When Pb substituting for In (site 1 of 2) in In2Ga3As5 (space group Cm) (1 in 6) is calculated with GGA-PBE, the calculated gap between the highest occupied and lowest unoccupied levels is 0.000 eV.

When the O5 Ta2(010) surface (space group #65) (6.5-Å-thick slab) is calculated with HSE06@PBE, the IP is 6.82 eV.

When the rosiaite-type CaSb₂O₆(112̄0) surface (10.6-Å-thick slab) is calculated with PBEsol+D3(BJ), the calculated energy band gap is 1.92 eV. Experiment gives bulk CaSb2O6 (layered structure, P-31m) a band gap of 3.6 eV.

When substitutional Mg on the Au site (2-fold site) in Au2 P2 Pb1 (space group #63) (1 in every 12 substituted) is calculated with r²SCAN, the electronic DOS in a window of about ±0.4 eV centered on the Fermi energy is 0.305 states/eV per atom.

We ran LDA on the (100) surface of ZrO2 (space group Pca21) (10.4 Å film) and found that its IP is 7.66 eV.

When Cl2 I1 Li3 (space group #139) is calculated with LAK (remark: doubtful: it includes the strain energy of another functional's geometry), the ΔHf is -1.83 eV atom⁻¹.

When a neutral La vacancy in LaB5C (space group P4mm) (56-atom cell) is calculated with GGA-PBEsol, the electronic DOS in a window of about ±0.4 eV centered on the Fermi energy is 0.192 states/eV per atom.

When substitutional Cd on the Ga site in Al1 As4 Ga1 In2 (space group #25) (1 in every 4 substituted) is calculated with PET-MAD-S 1.6 (machine-learned potential), the ΔE_sub is 0.71 eV.

We ran r²SCAN on Bi substituting for Se in Ga4Te3Se (space group P3m1) (1 in 4) (remark: doubtful: it includes the strain energy of another functional's geometry) and found that its ΔE_sub is 1.71 eV.

We ran r²SCAN+D3(BJ) on GaAl2In2Sb5 (space group Cm) (remark: doubtful: it includes the strain energy of another functional's geometry) and found that its enthalpy of mixing ΔH_mix from the Imm2 end members GaAl₄Sb₅ and GaIn₄Sb₅ is 2.541 meV/atom.

We ran r²SCAN+D3(BJ) on Pt2 S1 Se2 Te1 (space group #156) and found that its unit cell dimension a is 3.777 Å and its lattice parameter c is 10.12 Å.

We ran GGA-PBE on Mo1 N1 (space group #194) and found that its unit cell dimension a is 2.858 Å and its lattice parameter c is 11.39 Å.

When the hexagonal La₂O₃(112̄0) surface (space group #164) (9.8-Å-thick slab) is calculated with HSE06@PBE, the calculated minimum direct band gap is 4.056 eV. As measured, La2O3 (C-form, Ia-3) has an optical gap of 5.6 eV (film, onset of strong absorption, UV absorption edge).

We ran GGA-PBE on substitutional Sb on the Te site (next to 3 Cd and 1 Zn) in Cd1 Se1 Te1 Zn1 (space group #156) (doped with 25% antimony) (remark: doubtful) and found that its total spin magnetic moment of the cell is 0.169 Bohr magnetons and its max. atomic spin moment ms is 0.061 Bohr magnetons.

When As1 Nb1 P1 Ta1 (space group #44) is calculated with GGA-PBE, the electronic DOS in a window of about ±0.2 eV centered on the Fermi energy is 0.150 states/eV per atom and the average Fermi velocity is 3.314 10⁵ m/s.

When the gamma-LiAlO₂(001) surface (4.7-Å-thick slab) is calculated with RPBE, the CBM depth below vacuum is 2.34 eV.

When the Li1 O2 V1(112̄0) surface (space group #166) (8.3-Å-thick slab) is calculated with GGA-PBEsol, the surface energy γ is 1.21 J m⁻².

We ran HSE06@PBE on the Al2 P1 Sb1(112̄0) surface (space group #160) (8.3-Å-thick slab) and found that its calculated energy band gap is 1.52 eV.

When the (100) surface of Ga2AlP3 (space group I-4m2) (5.8 Å film) is calculated with GGA-PBEsol, the CBM depth below vacuum is 5.16 eV.

We ran PET-OMAD-S (machine-learned potential) on TaReSi4 (space group C2/m) and found that its mean atomic volume is 13.6 A^3/atom.

When a (001)-oriented slab of Cl1 K1 O4 (thickness ~7 Å, S replacing the outermost O atoms) is calculated with LDA, the CBM depth below vacuum is 3.71 eV.

When substitutional Ta on the W site (site 3 of 3) in Mo1 O12 W3 (space group #75) (1 in every 6 substituted) is calculated with vdW-DF-cx (remark: doubtful: it includes the strain energy of another functional's geometry), the ΔE_sub is -0.55 eV.

When a neutral Zn monovacancy (site 2 of 5) in Mg1 O6 Zn5 (space group #156) (36-atom supercell, referenced to the pure elements) is calculated with GGA-PBEsol, the ΔEf is 5.49 eV.

When a neutral H monovacancy (site 2 of 2) in H2 Na1 O2 Rb1 (space group #6) (cell size N_atoms = 48) is calculated with GGA-PBE, the average outward displacement of the defect's nearest neighbors is 0.941 Å and the largest atomic shift in the host crystal is 1.246 Å.

We ran WC on substitutional Se on the As site (1-fold site) in As3 Hg4 Rb1 (space group #123) (doped with 16.7% selenium) and found that its electronic DOS in a window of about ±0.4 eV centered on the Fermi energy is 0.354 states/eV per atom.

We ran GGA-PBE on a neutral Ge monovacancy (site 2 of 4) in Ge1 Si1 (space group #156) (32-site supercell, μ_Ge at the Ge-rich limit) (remark: doubtful: it includes the strain energy of another functional's geometry) and found that its ΔEf is 2.86 eV.

We ran GGA-PBE on Co1 Mn1 Ni1 Pd1 (space group #25) and found that its electronic DOS in a window of about ±0.2 eV centered on the Fermi energy is 0.770 states/eV per atom, its average Fermi velocity is 2.933 10⁵ m/s, its spin polarization near EF is -55.71 % and its max. atomic spin moment ms is 3.478 Bohr magnetons.

When Cd1 Mg3 O4 (space group #156) is calculated with AM05, the direction-averaged hole mass mh (harmonic mean) is 1.102 mₑ.

We ran GGA-PBEsol on the (101̄0) surface of zincite (ZnO) (11.4-Å-thick slab) and found that its calculated energy band gap is 0.86 eV. When bulk ZnO (wurtzite, P63mc) is measured, the band gap is 3.2 eV.

We ran WC on a neutral S monovacancy (next to 3 Cu and 1 Ga) in Cu1 Ga1 S2 (space group #156) (36-atom supercell at -4.5% (0001) epitaxial strain) (remark: doubtful: the average over energy may be far from the value at the Fermi level itself, and can even change the other way) and found that its electronic DOS in a window of about ±0.4 eV centered on the Fermi energy is 0.116 states/eV per atom.

We ran PET-OMat-S (machine-learned potential) on the As2 La1 Rh2(100) surface (space group #129) (8.7-Å-thick slab) and found that its surface energy γ is 0.88 J m⁻².

We ran GGA-PBE on As2 Nb1 (space group #12) and found that its ΔHf is -0.53 eV atom⁻¹.